Within r²SCAN on HSE06 geometries, Rh on Ga's site in InGaZnO4 (P2/m) (Ga and Zn ordered in rows, charge +1, spin 1/2, about Cs symmetry) is found to have a summed spin population Σρ(Ga) of 0.02 electrons, a summed spin population Σρ(In) of 0.00 electrons, a summed spin population Σρ(O) of 0.35 electrons, a summed spin population Σρ(Rh) of 0.61 electrons and a summed spin population Σρ(Zn) of 0.02 electrons.